Computed values

Q: What does r2SCAN+rVV10 give for I4/mmm NbPd3(001) on I4/mcm SrS2(001)?
A: The shortest interatomic distance across the interface is 2.34 Å and the potential step due to the interface dipole is -0.292 eV.

Task: estimate the HSE06+SOC result for the Ge/AlGaAs (Al content 62.5%) heterojunction on Ge(110).
Answer: valence band discontinuity ΔE_v (positive if higher in the first layer) 0.996 eV, calculated bandgap of the first layer 0.716 eV and calculated bandgap of the second layer 1.95 eV